Calculated properties

With r2SCAN+rVV10, we obtain for Ni3P2Se8 (#164) an E_form of -0.2 eV per atom. With r2SCAN+rVV10, we obtain for MnTl2SiPo4 (I-42m) an effective mass of electrons in the (001) plane of 0.24 m0 and an electron mass parallel to the c-axis of 1.1 m0.